First-principles data

- TaW4 (I4/m), neutral Ta vacancy, 25-atom cell: r²SCAN+SOC electronic DOS in a window of about ±0.4 eV centered on the Fermi energy 0.484 states/eV per atom
- Ca4RhAg3 (R-3m), (10-10) surface, 7.3 Å film: DFT (PBEsol) specific surface energy 0.81 J/m²
- MnRhTe (F-43m), (110) slab, 8.6-Å-thick slab: WC net magnetization 1.34 μB per atom
- MgAg2TeSe4 (Imma), (110) slab, 5.6-Å-thick slab: r2SCAN meta-GGA (remark: doubtful: it includes the strain energy of another functional's geometry) specific surface energy 0.19 J/m²
- Pb3Sn2STe4 (R3m), (11-20) surface, 8.9 Å film: HSE06 hybrid DFT electron affinity 3.54 eV
- VPd (P4/mmm), (110) slab, 5.6-Å-thick slab: r2SCAN meta-GGA specific surface energy 2.36 J/m²
- NaCa3Bi2H (Immm): PET-OMAD-S (machine-learned potential) E_f -0.79 eV atom⁻¹
- MgTiOs2 (Cmmm): r2SCAN meta-GGA Debye temperature (elastic) 357.0 K